First-principles data

| Crystal | System | Functional | Remark | Electron work function [eV] | Work function change upon surface modification [eV] |
|---|---|---|---|---|---|
| initially bare Cu(100), after adsorbing 7.9 H per nm² | 1.01 nm² cell | rev-vdW-DF2//r²SCAN+rVV10 | a rebuilt layer, which a real surface needn't reach; r2SCAN+rVV10 missed its lab check on level shifts | 4.87 | 0.11 |